[r2SCAN+SOC] Ag₂CuSnSe₄ in I4̄, neutral silver interstitial (Agᵢ), relative to the pure elements, supercell of 32 atoms (remark: doubtful: it includes the strain energy of another functional's geometry): E_form = 0.20 eV
[LAK] FeNiSb₆ in C2/m, neutral antimony interstitial (Sbᵢ), relative to the pure elements, supercell of 32 atoms (remark: doubtful: it includes the strain energy of another functional's geometry): E_form = 2.60 eV
[DFT-HSE06] LaZr₂CrN₄ in P2₁/m, neutral lanthanum antisite on the zirconium site (LaZr), relative to the pure elements, supercell of 32 atoms (remark: doubtful: it includes the strain energy of another functional's geometry): E_form = -0.20 eV
[WC] In2SeS, neutral In vacancy (next to 1 In, 2 S and 1 Se) in a sheet, 32-atom cell, from the pure elements (remark: doubtful: it includes the strain energy of another functional's geometry): E_form = 2.70 eV
[MACE-MPA-0+D3(BJ) (machine-learned potential)] In2Se5 in I4/m, neutral Se vacancy (4-fold site), 28-atom cell, In-rich: E_form = 0.66 eV
[vdW-DF-cx] MgPd₄Zn₂Ga in P4/mmm, neutral zinc-site vacancy (VZn) (next to 4 Ga and 8 Pd), relative to the pure elements, supercell of 32 atoms (remark: doubtful: it includes the strain energy of another functional's geometry): E_form = 1.55 eV
[DFT-PBEsol] TiHfCN in Pmm2, neutral titanium antisite on the hafnium site (TiHf) (next to 2 C and 4 N), relative to the pure elements, supercell of 32 atoms: E_form = 0.21 eV
[SG4] Pt₂Cu₃Al₄ in P2/m, neutral platinum-site vacancy (VPt) (site 2 of 2), relative to the pure elements, supercell of 36 atoms (remark: doubtful: it includes the strain energy of another functional's geometry): E_form = 2.13 eV
[PET-OMat-S (machine-learned potential)] PtAu3 in C2/m, neutral Au vacancy (site 2 of 3), 32-atom cell, Pt-rich: E_form = 0.81 eV
[TM] Cs₂NaLuAt₆ in Fm3̄m, neutral sodium antisite on the astatine site (NaAt), relative to the pure elements, supercell of 30 atoms (remark: doubtful: it includes the strain energy of another functional's geometry): E_form = 3.49 eV
[DFT-PBEsol] CdZn₇SeTe₇ in Pm, neutral tellurium-site vacancy (VTe) (site 3 of 7), relative to the pure elements, supercell of 32 atoms: E_form = 3.09 eV
[DFT-PBEsol] Ru₃RhAl₄ in I4/mmm, neutral aluminum antisite on the ruthenium site (AlRu) (site 1 of 2), relative to the pure elements, supercell of 40 atoms: E_form = 0.35 eV
[LAK] Pb₄S₂SeTe in P1̄, neutral lithium interstitial defect (Liᵢ), relative to the pure elements, supercell of 32 atoms (remark: doubtful: it includes the strain energy of another functional's geometry): E_form = 0.21 eV
[r2SCAN+rVV10] Rb₂Mn₃Se₄ in Ibam, neutral manganese-site vacancy (VMn) (site 1 of 2), relative to the pure elements, supercell of 36 atoms (remark: not the ground state; doubtful: it includes the strain energy of another functional's geometry): E_form = 2.50 eV
[r2SCAN+rVV10] Sn₄AsSeS₂ in P2/m, neutral arsenic antisite on the selenium site (AsSe), relative to the pure elements, supercell of 32 atoms: E_form = 0.78 eV
[SG4] TaMo₃Se₇Te in P3m1, neutral molybdenum-site vacancy (VMo) (site 1 of 3), relative to the pure elements, supercell of 36 atoms (remark: doubtful: it includes the strain energy of another functional's geometry): E_form = 4.23 eV